[DFT-r2SCAN] InNi4Sb (Cmcm): modulus of elasticity in shear = 69 GPa, Young's modulus = 181 GPa
[DFT-r2SCAN] CaGe2NiRu (I-4m2): modulus of elasticity in shear = 63 GPa, Young's modulus = 159 GPa